monoclinic HfO$_2$ (P2$_1$/c), arsenic replacing oxygen, on the O site with 3 Hf neighbours at a mean 2.08 Å, net spin 0 μB at charge +3 and 1 μB at charge +2, in a metastable form at charge +3 by DD-r2SCAN (remark: it has rearranged away from the named sites; one charge is never the lowest (negative U); such values missed their lab check) -> vertical emission energy for radiative electron capture at charge state +3 1.70 eV, vertical defect-to-conduction-band transition energy, initial charge +2 5.12 eV